Calculated properties

Within PBE, the neutral Sb vacancy (site 2 of 3) in BaSrPt2Sb6 (C2) (30-atom supercell, elemental reference states) (remark: doubtful) is found to have a formation energy of 0.67 eV.

Within LDA, a neutral Ni vacancy (site 1 of 2) in Ti2CoNi3Si6 (Amm2) (24-atom cell, from the pure elements) (remark: doubtful: it includes the strain energy of another functional's geometry) is found to have a formation energy of 2.33 eV.

Within PBE, neutral P on the Al site (site 1 of 2) in AlGaP2 (P-4m2) (24-atom supercell, elemental reference states) is found to have a formation energy of 2.95 eV.

The neutral Ge vacancy in FeSi-type CoGe (germanium-rich, 32 atoms/cell) was studied in PBEsol, where its formation energy equals 2.06 eV.

A neutral Ge interstitial in SnSi6Ge7 (Cm) (42-atom cell, from the pure elements) was studied in PBE, where its formation energy equals 2.45 eV.

Within revPBE, neutral Al on the Ga site in β-GaAlO3 (C2/m) (30-atom supercell, elemental reference states) (remark: doubtful: it includes the strain energy of another functional's geometry) is found to have a formation energy of -2.85 eV.

The neutral As vacancy in Nb2AsP (Imm2) (biaxial ε_∥ = +2% on (001) ≡ {001}_tet, 36 atoms/cell, μ_i from the pure elements) was studied in PBE, where its formation energy equals 3.95 eV.

Within PBE, neutral Ge on the Pt site in half-Heusler TiPtGe (F-43m) (24-atom supercell, elemental reference states) (remark: doubtful) is found to have a formation energy of 4.73 eV.

Within MACE-MPA-0+D3(BJ) (machine-learned potential), a neutral Mo vacancy (next to 6 S) in MoWS3Se (P3m1) (36-atom cell, from the pure elements) is found to have a formation energy of 5.42 eV.

Within AM05, a neutral Mo-on-S antisite in a sheet of MoS2 (36-atom cell, Mo-rich) (remark: doubtful: it includes the strain energy of another functional's geometry) is found to have a formation energy of 4.37 eV.

The neutral Si vacancy (site 8 of 8) in GeSi2 (P3m1) (germanium-rich, 48 atoms/cell) was studied in LAK (remark: doubtful: it includes the strain energy of another functional's geometry), where its formation energy equals 2.94 eV.

Within AM05, a neutral Ge vacancy (site 3 of 4) in Ge2Si (C2/m) (36-atom cell, Si-rich) (remark: doubtful: it includes the strain energy of another functional's geometry) is found to have a formation energy of 2.61 eV.

Within SevenNet-0 (machine-learned potential), a neutral S vacancy (next to 6 Pb) in Pb2SnS3 (P-3m1) (24-atom cell, from the pure elements) is found to have a formation energy of 1.57 eV.

Within PBEsol, a neutral Te vacancy (site 1 of 5) in Al7Te10 (R32) (34-atom cell, Te-rich) is found to have a formation energy of 2.33 eV.

Within PBE, a neutral Mo vacancy in A15 Mo3Al (Pm-3n) (32-atom cell, Mo-rich) (remark: doubtful: it includes the strain energy of another functional's geometry) is found to have a formation energy of 3.23 eV.

Neutral Ge on the Si site in Ge2SiN4 (I-42d) (28-atom supercell, elemental reference states) was studied in SevenNet-l3i5 (machine-learned potential), where its formation energy equals 2.44 eV.

The neutral Ga vacancy in Cu2GaAlO4 (P-3m1) (32-atom supercell, elemental reference states) was studied in MACE-MPA-0 (machine-learned potential), where its formation energy equals 6.06 eV.

Within r2SCAN, neutral In on the Al site (site 2 of 2) in InGa2Al5N8 (P-42m) (32-atom supercell, elemental reference states) (remark: doubtful: it includes the strain energy of another functional's geometry) is found to have a formation energy of 3.57 eV.

Within LAK, neutral N on the C site in TiHfCN (R3m) (28-atom supercell, elemental reference states) (remark: doubtful: it includes the strain energy of another functional's geometry) is found to have a formation energy of -1.69 eV.

Within PBE, a neutral Si interstitial in SrAg2Si2 (I4/mmm) (25-atom supercell, elemental reference states) (remark: doubtful: it includes the strain energy of another functional's geometry) is found to have a formation energy of 3.02 eV.

Neutral Hg on the S site in HgZnSSe (R3m) (28-atom supercell, elemental reference states) was studied in PBE+D3(BJ) (remark: doubtful: it includes the strain energy of another functional's geometry), where its formation energy equals 2.62 eV.

Within r2SCAN, a neutral C vacancy (next to 1 Nb, 1 Ta and 4 Ti) in TiTaNbC3 (I4mm) (30-atom cell, from the pure elements) is found to have a formation energy of 0.92 eV.

A neutral Ti interstitial in Hf3Ti3N4 (R32) (40-atom cell, from the pure elements) was studied in PBEsol, where its formation energy equals 5.18 eV.

A neutral P vacancy (site 1 of 2) in Al4P3As (Amm2) (32-atom cell, from the pure elements) was studied in r2SCAN, where its formation energy equals 4.64 eV.